Computed values

monoclinic Ga₂CuAgSe₂Te₂ [No. 5] was studied in HISS, where its calculated electronic band gap equals 1.7 eV.

Within hybrid DFT (HSE06), monoclinic ordered Cd₀.₇₅Hg₀.₂₅Se₀.₅S₀.₂₅Te₀.₂₅ [No. 8] is found to have a calculated electronic band gap of 0.8 eV.

Within HSE12s, Na3HgF6 [R3] (remark: doubtful: a missing or small moment may come from starting with too little spin, or none) is found to have a calculated electronic band gap of 0.0 eV.

Within MS0, orthorhombic Ag₂CaGeS₄ [No. 23] (+0.75% uniaxial strain along [100]) is found to have a calculated electronic band gap of 0.8 eV.

rhombohedral ordered Mg₀.₂Zn₀.₈Se₀.₄Te₀.₆ [No. 160] (+2% uniaxial strain along [1-100]) was studied in r2SCAN+SOC, where its calculated electronic band gap equals 0.8 eV.

Measurements on W (Pm-3n) find a band gap of 0 eV (β, a metal, no gap). Within N12-SX, beta-W is found to have a calculated electronic band gap of 0.0 eV.

trigonal Ba₃Sb₂ [No. 164] (on the lattice of Ba3Bi2) was studied in hybrid DFT (HSE06), where its calculated electronic band gap equals 0.8 eV.

Within DFT (PBEsol), tetragonal GaKSe₂ [No. 122] is found to have a calculated electronic band gap of 1.7 eV.